Calculated properties

DFT (LDA) predicts that Ni8Re [I4/mmm, No. 139] has a heat of formation of 0.0 eV per atom. DFT (r2SCAN) predicts that AuPd3 [I4/mmm, No. 139] (-1.5% biaxial strain parallel to (100)) has a volume per atom of 15 A^3/atom. TASK predicts that GaAuTe2 [P1, No. 1] (-1% biaxial strain parallel to (001)) has a computed band gap Eg of 0.8 eV. rigid-ion Morse (force field) predicts that BaSr5O6 [C2/m, No. 12] has a GH of 38.72 GPa, a Young's modulus E in the Hill approximation of 98.44 GPa, a Hill-averaged Poisson ratio of 0.271, a polycrystalline longitudinal sound velocity of 4.838 km/s, a transverse wave speed cT in a polycrystalline solid of 2.711 km/s and a Debye temperature from elastic wave velocities of 345.1 K.